MACE-MPA-0 (machine-learned potential) predicts that tetragonal AgLuLa2 in No. 139 has a Hill-averaged shear modulus G_H of 19.70 GPa, a Hill-averaged Young's modulus of 49.23 GPa, a c11 of 63.01 GPa, a c12 of 22.72 GPa, a c13 of 23.44 GPa and a c33 of 38.03 GPa. MACE-MPA-0 (machine-learned potential) gives tetragonal InFe2Si in No. 123 (with the lattice vectors of Fe2AlSi) a Hill-averaged shear modulus G_H of 149.7 GPa, a Hill-averaged Young's modulus of 395.4 GPa, a c11 of 495.4 GPa, a c12 of 276.1 GPa, a c13 of 313.4 GPa and a c33 of 506.4 GPa. rVV10 predicts that SrH2S2 in P-3m1 has a Hill-averaged shear modulus G_H of 7.77 GPa, a Hill-averaged Young's modulus of 20.46 GPa, a c11 of 37.30 GPa, a c12 of 21.28 GPa and a c13 of 10.26 GPa. PET-OMat-S (machine-learned potential) predicts that rhombohedral Ag4Ni3Rh in No. 160 has a Hill-averaged shear modulus G_H of 47.18 GPa, a Hill-averaged Young's modulus of 126.8 GPa, a c11 of 223.9 GPa, a c12 of 109.3 GPa, a c13 of 84.24 GPa and a c33 of 215.2 GPa.